First-principles data

Task: estimate the r2SCAN+U+rVV10 result for orthorhombic BiCu3IO8Se2 (#59).
Answer: saturation magnetization 0.15 T

Q: What does HSE give for monoclinic BiSe4Tl2Y (#10)?
A: The theoretical smallest valence-to-conduction band separation at the same k-point is 1.54 eV, the theoretical band-gap energy (incl. SOC) is 0.36 eV and the theoretical lowest direct bandgap including spin-orbit interaction is 0.81 eV.

Q: What does r2SCAN+rVV10 give for monoclinic Cl8FTc2 (#12)?
A: The average volume per atom is 25.5 A^3/atom.

Task: estimate the r²SCAN result for orthorhombic IrRhTi2 (#65).
Answer: reflectivity at 450 nm 52 %, reflectivity at 550 nm 52 %, reflectivity at 633 nm 55 % and reflectivity at 650 nm 56 %

Q: What does r²SCAN give for tetragonal Ag2F6Rb3 (#139)?
A: The bare Drude plasma energy is 2.06 eV, the smallest principal Drude plasma energy ħω_p is 0.01 eV, the ħω of the lowest plasmon is 1.65 eV, the threshold photon energy ħω_ib for interband absorption is 0.64 eV, the energy width of the transparent range above the plasmon is 2.62 eV and the solar absorptivity of the opaque material is 76 %.

Task: estimate the r2SCAN with spin–orbit coupling result for rhombohedral Ba4O12Pd3Th (#166).
Answer: valence-band spin splitting 0.00 meV, valence-band spin-splitting coefficient α 0.00 eV Å, spin-orbit-induced spin splitting in the conduction band 0.00 meV and spin-splitting coefficient αCB 0.00 eV Å

Task: estimate the r²SCAN result for rhombohedral B6CaNi12 (#166).
Answer: interband part of Im ε(ω) at a photon energy of 3 eV 9.4 and interband part of Im ε(ω) at a photon energy of 5 eV 7.3

Task: estimate the r²SCAN result for tetragonal AuPtSn2Sr (#129).
Answer: E_f -0.75 eV/atom

Q: What does r²SCAN give for orthorhombic Ge5Pt3Sm2 (#72)?
A: The ρλ product along the least favorable axis is 49.8 ×10⁻¹⁶ Ω m².

Q: What does r²SCAN give for orthorhombic BaO5Sr2Ti (#71)?
A: The average volume per atom is 15.1 A^3/atom.

Q: What does r2SCAN+rVV10 give for Cs3PaNp2Te6 (C2/m)?
A: The N(EF) including spin-orbit coupling is 0.52 per eV per atom.

Q: What does r²SCAN give for tetragonal Au2Ca2Y (#127)?
A: The E_f is -0.72 eV/atom.

Task: estimate the r²SCAN result for monoclinic As2Ca2Ge (#14).
Answer: elastic constant C11 94.6 GPa, elastic constant C12 26.5 GPa, elastic constant C13 18.2 GPa, elastic constant C22 79.9 GPa, elastic constant C23 28.7 GPa and elastic constant C33 103 GPa

Q: What does r²SCAN give for tetragonal Ni3Zn (#139)?
A: The Ni-3d N(EF) per eV per Ni atom is 0.88 and the Zn-3d N(EF) per eV per Zn atom is 0.014.

Task: estimate the r²SCAN result for AgCuSe2 (C2/m).
Answer: per-atom electron population of the occupied Ag(4d) states 9.8, occupied Ag 4d band center relative to the Fermi level -3.97 eV, per-atom electron population of the occupied Cu(3d) states 9.5, occupied Cu 3d band center relative to the Fermi level -3.17 eV, per-atom electron population of the occupied Se(4p) states 4.6 and occupied Se 4p band center relative to the Fermi level -3.28 eV

Task: estimate the r²SCAN result for monoclinic NaSb2F7·H2O (#14).
Answer: energy above the convex hull 0.0 meV atom⁻¹, cohesive energy 3.78 eV/atom, ρ_calc 4.09 g/cm³ and ΔEf with SOC -2.251 eV/atom

Q: What does r²SCAN give for trigonal MgPt2YZn2 (#164)?
A: The electric field gradient Vzz at Zn is 7.55 ×10²¹ V/m², the zinc electric field gradient (EFG) asymmetry parameter is 0.00, the size of the Zn NMR quadrupolar coupling CQ is 22.3 MHz and the highest Zn NQR frequency is 6.69 MHz.

Task: estimate the r²SCAN result for Ca2Ge (Fm-3m).
Answer: elastic constant C11 87.6 GPa, elastic constant C12 13.5 GPa and elastic constant C44 21.8 GPa

Q: What does r²SCAN give for monoclinic Bi2Pd3Te2 (#12)?
A: The electric field gradient Vzz at Te is -5.10 ×10²¹ V/m² and the tellurium electric field gradient (EFG) asymmetry parameter is 0.58.

Task: estimate the r2SCAN+rVV10 result for Sr4YTe5 (I4/m).
Answer: real part of the dielectric constant at a wavelength of 633 nm 4.8 and imaginary part of the dielectric function at 633 nm 0.42

Task: estimate the r2SCAN+rVV10 result for triclinic In2MnS3Se (#1).
Answer: theoretical energy gap 1.70 eV

Q: What does r2SCAN+rVV10 give for triclinic C22H22Cl2CuN2O8S2 (#2)?
A: The saturation magnetization is 0.020 T.

Task: estimate the r²SCAN result for tetragonal FGe4Na5O16Pr4 (#82).
Answer: per-atom electron population of the occupied Pr(5d) states 1.2, VBM-referenced center of mass of the occupied Pr 5d partial DOS -2.32 eV, per-atom electron population of the occupied Ge(4s) states 0.6, VBM-referenced center of mass of the occupied Ge 4s partial DOS -6.06 eV, per-atom electron population of the occupied Ge(4p) states 1.0 and VBM-referenced center of mass of the occupied Ge 4p partial DOS -3.24 eV

Task: estimate the r2SCAN+rVV10 result for NH4F (P-43m).
Answer: n-type DOS effective mass 0.49 m0, effective conduction band density of states (300 K) 8.6e+18 per cm³, gap to the next-higher conduction band 4.73 eV, effective mass (holes) 4.6 m0, density of states effective mass of holes 9.9 m0 and effective density of states in the valence band at 300 K 7.8e+20 per cm³

Task: estimate the r²SCAN result for orthorhombic LaNdO7Zr2 (#74).
Answer: per-atom electron population of the occupied Zr(4d) states 1.7, VBM-referenced center of mass of the occupied Zr 4d partial DOS -2.74 eV, per-atom electron population of the occupied O(2p) states 4.9 and VBM-referenced center of mass of the occupied O 2p partial DOS -1.70 eV

Task: estimate the r²SCAN result for wurtz-stannite Cu2FeS4Si.
Answer: hole mass along the b-axis 6.0 m0, hole eff. mass (a direction) 6.0 m0 and mh* along c 11 m0

Q: What does r2SCAN shifted to the HSE06 gap give for Rb2Zr(IO3)6 (R-3)?
A: The refractive index in the long-wavelength limit is 1.95, the ε_inf is 3.80, the refractive index at 589 nm is 2.00, the zero-frequency electronic birefringence Δn(0) is 0.083, the optical anisotropy Δn (589 nm) is 0.087 and the Abbe number is 26.

Task: estimate the r2SCAN+U result for trigonal AlIrMnO6 (#163).
Answer: μ_Mn 2.95 μ_B, μ_Ir -0.82 μ_B and μ_O -0.18 μ_B

Q: What does r²SCAN give for orthorhombic AgLa6Pd5 (#71)?
A: The real part of the dielectric constant at a wavelength of 633 nm is 6.5 and the imaginary part of the dielectric function at 633 nm is 18.

Task: estimate the r²SCAN result for Ti6NSe2 (C2/m).
Answer: interband part of Im ε(ω) at a photon energy of 0.5 eV 67, interband part of Im ε(ω) at a photon energy of 0.75 eV 52, interband part of Im ε(ω) at a photon energy of 1 eV 40, interband part of Im ε(ω) at a photon energy of 1.25 eV 33, interband part of Im ε(ω) at a photon energy of 1.5 eV 30 and interband part of Im ε(ω) at a photon energy of 2 eV 21

Task: estimate the r²SCAN result for monoclinic CaGe2Zn2 (#12).
Answer: volume-normalised absorption cross-section of a small spherical particle in water over 400–700 nm 9.2 μm²/μm³ and volume-normalised absorption cross-section of a small spherical particle in water over 700–1350 nm 2.9 μm²/μm³

Task: estimate the r²SCAN result for Sc2Ni2Zn3 (C2/m).
Answer: per-atom electron population of the occupied Sc(3d) states 2.0, occupied Sc 3d band center relative to the Fermi level -1.93 eV, per-atom electron population of the occupied Ni(3d) states 8.9, occupied Ni 3d band center relative to the Fermi level -2.05 eV, per-atom electron population of the occupied Zn(3d) states 10 and occupied Zn 3d band center relative to the Fermi level -7.42 eV